1. Si in Fd-3m, #227, Mn on an interstitial site at the Frank sessile partial dislocation of interstitial type, Burgers vector 1/3⟨111⟩, line along ⟨110⟩, fault plane (111), core structure: 5/7 ring, with every atom fourfold, one defect per 15.4 Å of line: DFT (r2SCAN) (remark: this method missed its lab check) binding energy to the dislocation in charge state +1 (positive = attractive) 0.68 eV, binding energy to the dislocation in charge state 0 (positive = attractive) 0.88 eV
2. SiC in F-43m, #216, Cu_Si at the Si core of the Lomer edge dislocation, Burgers vector 1/2⟨110⟩, line along ⟨110⟩, glide plane (001), core structure: 5/7 ring, one defect per 12.3 Å of line: DFT (r2SCAN) (remark: this method missed its lab check in Si; the crystal between the cell's cores is strongly sheared) segregation energy from the bulk (charge state 0) to the dislocation core (charge state -1), Fermi level at mid-gap, sign chosen so that positive means attraction 1.15 eV, binding energy to the dislocation in charge state +1 (positive = attractive) 1.50 eV, binding energy to the dislocation in charge state 0 (positive = attractive) 1.07 eV, binding energy to the dislocation in charge state -1 (positive = attractive) 1.38 eV, binding energy to the dislocation in charge state -2 (positive = attractive) 1.38 eV
3. gallium arsenide GaAs in F-43m, #216, Li interstitial at the Ga-core 90° Shockley partial dislocation, Burgers vector 1/6⟨112⟩, line along ⟨110⟩, glide plane (111), core structure: glide set, with the double-period reconstruction, one defect per 16.0 Å of line: DFT (r2SCAN) (remark: this method missed its lab check in Si; includes the potential of a charged line, which depends on the cell) defect–dislocation interaction energy, attraction counted as positive, Fermi energy 0.21 eV above the valence band edge 0.59 eV, defect–dislocation interaction energy, attraction counted as positive, Fermi energy 0.82 eV above the valence band edge 0.59 eV